Calculated properties

Q: What does r2SCAN meta-GGA give for La4ZnIn2 (R-3m, No. 166)?
A: The maximum sphere-projected spin moment is 0.18 μ_B.

Task: estimate the r2SCAN meta-GGA result for CaZn10Ga2 (Fmmm, No. 69).
Answer: CIE L* 91, a* -1, b* 0.00 and CIE 1976 a,b chroma 1